DFT results

rhombohedral Mo₆ErS₈ in No. 148 by DFT (r2SCAN) → elastic constant C11 134 GPa, elastic constant C12 55.8 GPa, elastic constant C13 73.0 GPa, elastic constant C33 254 GPa, elastic constant C44 58.4 GPa, elastic constant C14 19.6 GPa
orthorhombic GaAuY₂ in No. 38 by DFT (r2SCAN) → NN Au–Ga separation 2.86 Å, NN Y–Ga separation 3.02 Å, NN Y–Au separation 3.03 Å
orthorhombic mercury tetraborate in No. 31 by hybrid DFT (HSE06) → calculated minimum direct band gap 3.71 eV, calculated E_gap with SO coupling 3.53 eV, calculated smallest direct gap including spin–orbit coupling (SOC) 3.67 eV
triclinic C₁₂H₁₀Cl₂N₂O₆ in No. 2 by r²SCAN+rVV10 → formation enthalpy -0.47 eV per atom
tetragonal RhFr₄O₅ in No. 79 by DFT (r2SCAN) → average Bader charge of Fr 0.85 e, average Bader charge of Rh 1.83 e, average Bader charge of O -1.05 e
monoclinic Cm(OH)₂Cl in No. 11 by DFT (r2SCAN) → Cm spin moment magnitude (with SOC) 6.31 μ_B
orthorhombic Pd₈Mg₂Te in No. 71 by DFT (r2SCAN) → Vzz at the Mg nucleus -0.38 ×10²¹ V/m², (Vxx − Vyy)/Vzz at the Mg site 0.29, abs(CQ) for Mg 1.83 MHz, position of the highest-frequency peak in the magnesium NQR spectrum 0.539 MHz, Vzz at the Te nucleus 10.2 ×10²¹ V/m², (Vxx − Vyy)/Vzz at the Te site 0.89
orthorhombic InAuS₂ in No. 49 by r²SCAN+rVV10 → c-axis hole effective mass 0.38 m_0, hole effective mass along [100] 0.54 m_0, b-axis hole mass mh,b 0.85 m_0
orthorhombic Sn₂Rh₃Ge in No. 63 by DFT (r2SCAN) → NN Rh–Ge separation 2.46 Å, NN Rh–Sn separation 2.70 Å
rhombohedral ZnPuPN in No. 166 by DFT (r2SCAN) → m(Pu) 3.78 μ_B, m(P) -0.09 μ_B, m(N) -0.33 μ_B
VPd3Pt in Cmcm by DFT (r2SCAN) → free-carrier plasma frequency 3.29 eV, vF,rms 2.65 ×10⁵ m/s, resistivity–mean free path product (ρλ) 13.0 ×10⁻¹⁶ Ω m², minimum plasma energy ħω_p 2.40 eV, maximum plasma frequency 3.82 eV, product of bulk resistivity and mean free path (ρ0λ) along the optimal axis 9.87 ×10⁻¹⁶ Ω m²
tetragonal In₂ZnPdBa in No. 129 by DFT (r2SCAN) → Re εr at 633 nm wavelength -13, imaginary part of the dielectric function at 633 nm 14
orthorhombic Al₁₁Ga₃ in No. 71 by DFT (r2SCAN) → formation enthalpy 0.14 eV per atom
trigonal Rh₂Pt₃Se₁₀ in No. 164 by r²SCAN+rVV10 → Re εr at 633 nm wavelength 4.4, imaginary part of the dielectric function at 633 nm 22
tetragonal Pd₄Mg in No. 87 by DFT (r2SCAN) → Vzz at the Mg nucleus 0.04 ×10²¹ V/m², (Vxx − Vyy)/Vzz at the Mg site 0.00, abs(CQ) for Mg 0.201 MHz, position of the highest-frequency peak in the magnesium NQR spectrum 0.060 MHz, Vzz at the Pd nucleus 1.81 ×10²¹ V/m², (Vxx − Vyy)/Vzz at the Pd site 0.33
orthorhombic Bi₃GaBa₂ in No. 25 by r²SCAN+rVV10 → N(EF) 0.48 per eV per atom
monoclinic PaKRb₂O₄ in No. 10 by DFT (r2SCAN) → hole effective mass at 12° from [10−1] 1.4 m_0, b-axis hole mass mh,b 5.5 m_0, hole effective mass at 14° from [101] 7.8 m_0
monoclinic calcium selenite in No. 4 by hybrid DFT (HSE06) → calculated energy gap 5.53 eV
tetragonal CuPt₅Fe₄ in No. 123 by DFT (r2SCAN) → Re εr at 633 nm wavelength 0.01, imaginary part of the dielectric function at 633 nm 27
orthorhombic GaZnNi in No. 47 by DFT (r2SCAN) → free-carrier plasma frequency 6.42 eV, vF,rms 8.13 ×10⁵ m/s, resistivity–mean free path product (ρλ) 10.4 ×10⁻¹⁶ Ω m², minimum plasma energy ħω_p 5.63 eV, maximum plasma frequency 6.94 eV, product of bulk resistivity and mean free path (ρ0λ) along the optimal axis 9.41 ×10⁻¹⁶ Ω m²
orthorhombic Ga₆Ba₅ in No. 65 by DFT (r2SCAN) → avg. Bader vol. (Ba) 33.3 Å3, avg. Bader vol. (Ga) 34.3 Å3
Sr8AgZn2 in C2/m by DFT (r2SCAN) → elastic constant C46 2.0 GPa
monoclinic SnSbAs₂ in No. 8 by r²SCAN+rVV10 → avg. Bader vol. (Sn) 22.9 Å3, avg. Bader vol. (Sb) 25.0 Å3, avg. Bader vol. (As) 25.3 Å3
KHg2Br5 in P21/m by r²SCAN+rVV10 → average Bader charge of K 0.89 e, average Bader charge of Hg 0.69 e, average Bader charge of Br -0.45 e
rhombohedral CrAl₃Mg₂S₈ in No. 166 by DFT (r2SCAN) → elastic constant C11 152 GPa, elastic constant C12 59.6 GPa, elastic constant C13 49.8 GPa, elastic constant C33 165 GPa, elastic constant C44 34.0 GPa, elastic constant C14 17.0 GPa
trigonal Ra₂NH in No. 164 by hybrid DFT (HSE06) → calculated energy gap 1.82 eV
V7Ga in I4/mmm by DFT (r2SCAN) → free-carrier plasma frequency 2.94 eV, vF,rms 2.50 ×10⁵ m/s, resistivity–mean free path product (ρλ) 15.4 ×10⁻¹⁶ Ω m², minimum plasma energy ħω_p 2.28 eV, maximum plasma frequency 3.22 eV, product of bulk resistivity and mean free path (ρ0λ) along the optimal axis 13.3 ×10⁻¹⁶ Ω m²
tetragonal Co₂FeTa in No. 123 by DFT (r2SCAN) → average Bader charge of Ta 1.18 e, average Bader charge of Fe -0.05 e, average Bader charge of Co -0.57 e
orthorhombic CuNi₆B₂ in No. 71 by DFT (r2SCAN) → free-carrier plasma frequency 3.00 eV, vF,rms 2.57 ×10⁵ m/s, resistivity–mean free path product (ρλ) 15.0 ×10⁻¹⁶ Ω m², minimum plasma energy ħω_p 2.54 eV, maximum plasma frequency 3.49 eV, product of bulk resistivity and mean free path (ρ0λ) along the optimal axis 11.6 ×10⁻¹⁶ Ω m²
tetragonal InRu₅V₄ in No. 123 by DFT (r2SCAN) → Vzz at the In nucleus -6.71 ×10²¹ V/m², (Vxx − Vyy)/Vzz at the In site 0.00, abs(CQ) for In 125 MHz, position of the highest-frequency peak in the indium NQR spectrum 20.9 MHz
cubic AlFeCrV in No. 216 by DFT (r2SCAN) → avg. Bader vol. (V) 10.6 Å3, avg. Bader vol. (Cr) 13.9 Å3, avg. Bader vol. (Fe) 17.3 Å3, avg. Bader vol. (Al) 8.0 Å3
hexagonal VNbCP in No. 186 by DFT (r2SCAN) → imaginary part of the interband dielectric function at 3 eV 14, imaginary part of the interband dielectric function at 5 eV 10